HSE06 run on an N dangling bond (backed by two Si) near the interface of nitrided SiO2 on Si0.75Ge0.25(110) strained to Si, 0.2 Å into the Si0.75Ge0.25 from interface 2, Fermi level at the VBM of Si0.75Ge0.25, against H2 molecules (remark: one site in one model; not checked against measurements) finished: formation energy in charge state -1, referenced to the H-passivated site = 2.28 eV
r2SCAN+rVV10 run on one Cr atom on free-standing monolayer 1T-HfSe2 with one Se vacancy in the upper face (remark: this method missed its lab check; may not be converged) finished: E_TS (through-sheet penetration, free atom = 0) = -1.08 eV, ΔE_TS for passing through the sheet (ref. bulk Cr) = 2.67 eV, transition-state energy of through-layer migration, adatom on the pristine layer as reference = 1.10 eV
scalar-relativistic PBE0 run on manganese–lanthanum neutral-atom pair in isolation, lowest electronic state found, head-on collision, by centre-of-mass energy (remark: not checked against measurements) finished: turning-point distance for a collision energy of 1000 eV = 0.619 Å, turning-point distance for a collision energy of 3000 eV = 0.4453 Å
ωB97M-V/SMD//B3LYP-D4 run on third transition state in the aqueous oxidation of the Ge-Si bond of Ge(OH)3-SiH3 (a cluster model of SiGe) by HO2⁻, 3 further explicit waters, etchant at 1 mol/L, multistep oxidation; at this point: Si-O forms and H transfer finished: IAO atomic charge at the Ge centre = 0.81 e, intrinsic atomic orbital (IAO) charge of the departing silicon = 1.00 e
CCSD(T)//ωB97X-D3(BJ) run on TaCl₃ + H⁺ + 2e⁻ channel in the electron ionization of gas-phase TaHCl₃ (remark: not checked against measurements; a ground state's spin is unsure) finished: reaction threshold energy from thermochemistry at 0 K = 16.39 eV
transition-state theory on optB88-vdW//r2SCAN+rVV10 run on bare platinum(111), ethanol adsorbed, 1.07 nm² cell, gas at 10 Pa (remark: not checked against measurements; its electronic state is in doubt) finished: log10 of the equilibrium fractional coverage by the intact molecule at 250 °C, ignoring reactions = -6.0
B3LYP-D4/C-PCM with 12 explicit outer waters run on [Al(C₂O₄)₃]3- (solvent: water), octahedral, singlet, ligand bound by 6 carboxyl O; ligand, in any protonation state: oxalate finished: mean Al–O_carboxyl distance = 1.903 Å, number of solute–H···OH₂ hydrogen bonds to the outer waters = 0.00, number of solute–outer water hydrogen bonds with the solute as acceptor = 11
r2SCAN+rVV10//rev-vdW-DF2 run on the reaction Ni(Cp)* → Ni(cyclo[CCHCHCHCH])* + H* on Ni(111) (remark: the same calculation in rev-vdW-DF2 missed its lab check; the barrier may be too low, as DFT didn't follow the whole path) finished: E_a from the adsorbed reactant = 0.69 eV
a collision-limit estimate on PBE0-D3(BJ) with Lindemann falloff run on gas-phase reaction Rh(C2H4)2Cp → Rh(C2H4)2 + Cp (remark: not checked against measurements) finished: decadic logarithm of the maximum rate coefficient in s⁻¹ at 300 °C in 100 Pa of N₂ = -10.1
r2SCAN+rVV10 run on methyl-terminated amorphous SiO₂ with residual OH (2.8 Si-CH₃ and 1.4 OH per nm²), a model of SiOCH, reaction O-H* + WCl5 → O-WCl4* + HCl, 1.45 nm² cell (remark: one patch of a glass that a learned potential made; the slab may have a lower form) finished: r(W–O) for the bond formed, product structure = 1.81 Å
CCSD(T)//ωB97X-D3(BJ) run on gas-phase dissociative ionization e⁻ + InMe(OH2) → InMe⁺ + H2O + 2 e⁻ (remark: not checked against measurements) finished: reaction threshold energy from thermochemistry at 0 K = 7.64 eV
HSE06 run on Ti_Mo–H_ad complex in free-standing monolayer 2H-MoS₂ (remark: the same atoms are lower as another defect; a lower bound, as the guest's own compounds aren't counted; not checked against measurements) finished: defect formation energy (DFE) at q = 0, Mo-rich, with Ti relative to hcp Ti and H relative to H₂ gas = 0.02 eV, defect formation energy (DFE) at q = 0, S-rich, with Ti relative to hcp Ti and H relative to H₂ gas = -2.90 eV
ωB97M-V/SMD//B3LYP-D4 run on INT2 for Ga–P cleavage by HBr in the GaP cluster model GaCl₂(H₂O)-PH₂ in aqueous solution, 3 further explicit waters, etchant at 1 mol/L, its parts already together, a path on which the metal first binds the new group; at this point: with the bond whole and a new group other than water on the metal finished: Wiberg bond index (WBI) for the Ga-P bond to the departing group = 0.51, IAO atomic charge at the Ga centre = 0.70 e, intrinsic atomic orbital (IAO) charge of the departing phosphorus = 0.27 e, WBI(Ga–Br, new bond) = 0.79
r²SCAN run on amorphous In-Ga-Zn oxide (In:Ga:Zn = 3:1:2), Zn atom (bonded to 4 O; 3.45 Å from the defect) at an O vacancy holding one H (charge +1; as H on metal; the missing O was bonded to 2 In and 1 Ga; nearest metals Ga at 1.8 Å, In at 2.2 Å, In at 2.4 Å, Ga at 3.4 Å and Zn at 3.5 Å) (remark: such values missed their lab check; a learned potential made the glass) finished: ⁶⁷Zn quadrupole coupling C_Q (eQV_zz/h) = 10.6 MHz, asymmetry parameter η of the electric field gradient tensor = 0.86
r2SCAN on r2SCAN+rVV10 geometries run on unsupported (111) nanosheet comprising 5 cationic layers of c-ZrO₂ (Fm-3m), at -3% biaxial strain, bare, held to its symmetry (remark: not checked against measurements) finished: bulk energy difference ΔE (equally strained parent crystal minus unstrained monoclinic P21/c) = 236.3 meV per cation
transition-state theory on r2SCAN+rVV10 run on amorphous Ta₂O₅ with 4.7 OH/nm², 3-hexyne adsorbed, 1.27 nm² cell, gas at 10 Pa (remark: not checked against measurements; one patch of a glass that a learned potential made; the slab has a lower form) finished: log10 of the equilibrium fractional coverage by the intact molecule at 250 °C, ignoring reactions = -4.2
HISS run on β-silicon nitride (space group P6₃/m), As_Si, net spin 1 μB at charge 0 and 0 μB at charge -1, in a metastable form at charge -1 (remark: one charge is never the lowest (negative U); one vibration describes it poorly; such barriers missed their lab check, and real ones can be far lower) finished: ΔE_b for electron capture, q = 0 (classical, from potential energy curves along the configuration coordinate) = 0.90 eV, Marcus barrier for electron capture in charge state 0 = 0.22 eV, Marcus barrier for hole capture in charge state -1 = 1.03 eV
r2SCAN+rVV10 run on HfF₄ in amorphous form, reaction Hf* + 4 F* + 4 HCOOH(g) → Hf vacancy + Hf(HCOO)4(g) + 4 HF(g) at a top Hf atom (originally bonded to 6 F), 1.39 nm² cell (remark: this method missed its lab check on which materials etch; one site of one small amorphous model) finished: net reaction energy per atom removed = 3.59 eV
HSE06 + one-dimensional multiphonon theory run on IGZO (InGaZnO₄) (space group P2/m), Co_Ga, with its cations ordered, net spin 3 μB at charge +1 and 4 μB at charge 0 (remark: the spin is unsure; from an extrapolated curve; other routes probably dominate; such values missed their lab check badly, and real capture can be far faster) finished: direct nonradiative multiphonon hole capture cross section at room temperature, initial charge state 0 = 1.5e-17 cm², direct nonradiative multiphonon hole capture cross section at T = 150 K, initial charge state 0 = 1.5e-17 cm², direct nonradiative multiphonon hole capture cross section at T = 450 K, initial charge state 0 = 1.5e-17 cm², nonradiative hole capture coefficient at room temperature, direct multiphonon emission, for a centre initially in charge state 0 = 1.2e-10 cm³/s, activation energy of the hole capture cross section near 300 K for charge state 0 = 0.00 eV
r2SCAN+rVV10 run on H₂O(ads) on bare α-phase Al₂O₃(11̄02), coverage 0.82 per nm², intact finished: substrate deformation energy E_def,sub = 0.42 eV, E_def(adsorbate) = 0.18 eV, ΔE_int of the deformed adsorbate and slab = -2.21 eV, nonlocal dispersion contribution to the adsorption energy = -0.13 eV, change in zero-point energy upon adsorption = 0.10 eV, highest harmonic ν̃ of the adsorbate = 3826 cm^-1
r²SCAN run on amorphous indium gallium zinc oxide with an atomic ratio of In:Ga:Zn = 1:3:6, O atom (bonded to 2 Ga and 2 Zn; 2.99 Å from the defect) at an O vacancy (charge 0; the missing O was bonded to 1 In, 2 Ga and 1 Zn; nearest metals Ga at 1.7 Å, Ga at 1.7 Å, Zn at 1.8 Å, In at 2.7 Å and Ga at 3.2 Å) (remark: not checked against measurements; a learned potential made the glass; with the core hole its sign may differ) finished: initial-state O 1s binding energy relative to the average for oxygen in the defect-free film = 0.57 eV, initial-state contribution to the O 1s binding energy shift, referenced to the same atom with no defect present = -0.04 eV
rev-vdW-DF2 run on SiH₃SiH₂ adsorbed on Mo(110) with an Br precoverage of 6.2 nm⁻², 1.12 nm² cell (remark: an adsorbed state may be short-lived) finished: smallest bond length between Si of the adsorbate and Mo of the surface = 2.49 Å, smallest bond length between H of the adsorbate and Mo of the surface = 1.81 Å, maximum Si-H bond length within the adsorbate = 1.72 Å, internal Si-Si bond length of the adsorbate = 2.66 Å
ωB97M-V/SMD//B3LYP-D4 run on aqueous cleavage of the Si-N bond of Si(OSi(OH)3)(OH)2-NHSiH3 (a cluster model of nitride with silica on it) by F⁻, 3 further explicit waters, etchant at 1 mol/L, associative path (remark: this method missed its lab check) finished: E_elec(RC) rel. to isolated reactants = -80.8 kJ mol⁻¹, electronic energy of the Si–F bond-forming first transition state with respect to the separated reactants = -62.6 kJ mol⁻¹, electronic energy of INT1 (adduct) relative to the isolated reactants = -80.4 kJ mol⁻¹, electronic energy of the second transition state (2 hydrogen transfers) with respect to the isolated reactants = -32.9 kJ mol⁻¹, electronic energy of the second intermediate (adduct) relative to the isolated reactants = -71.1 kJ mol⁻¹, electronic energy of the third transition state (Si–N bond breaking) with respect to the separated reactants = -59.0 kJ mol⁻¹
ωB97X-D3(BJ) run on gaseous Sn(OEt)⁻, triplet, anion of: ethoxotin finished: ZPE = 1.865 eV